r2SCAN+rVV10 run on bilayer of GaSe-type Ga2SSe (S-Ga-Ga-Se from the bottom) on GaS sliding from AbbA BccB to AbbA CaaC stacking, stacking notation starts at the bottom, capitals mark anions, common in-plane lattice imposed on the layers (remark: not checked against measurements; the shear stress is rough) finished: peak interlayer shear stress (out of AbbA BccB stacking) = 303 MPa
r2SCAN+rVV10 run on 180°-rotated stack of monolayer MgCl2 on monolayer GaS sliding from AbbA BaC registry to AbbA CbA registry, stacking notation starts at the bottom, capitals mark anions, common in-plane lattice imposed on the layers (remark: not checked against measurements; the shear stress is rough) finished: peak interlayer shear stress (out of AbbA BaC stacking) = 239 MPa
DFT (LDA) run on a parallel bilayer of MgCl2 on PtSe2 sliding from AbC AbC to AbC BcA stacking, sites lettered from the bottom, anions in capitals, strained to a common lattice (remark: not checked against measurements) finished: peak interlayer shear stress (out of AbC BcA stacking) = 268 MPa
r2SCAN+rVV10 run on a bilayer of PtSSe (Se-Pt-S from the bottom) on GaS sliding from AbbA BaC to AbbA CbA stacking, sites lettered from the bottom, anions in capitals, strained to a common lattice (remark: not checked against measurements; the shear stress is rough) finished: peak interlayer shear stress (out of AbbA BaC stacking) = 318 MPa